Calculations on CoF2·2H2O (P-1) with r²SCAN+U+rVV10 yield a Co 3d orbital occupancy per atom of 7.2, a mean energy of the filled cobalt 3d states measured from the valence band edge of -2.05 eV, an O 2p orbital occupancy per atom of 5.1, a mean energy of the filled oxygen 2p states measured from the valence band edge of -4.57 eV, a H 1s orbital occupancy per atom of 0.3 and a mean energy of the filled hydrogen 1s states measured from the valence band edge of -7.67 eV.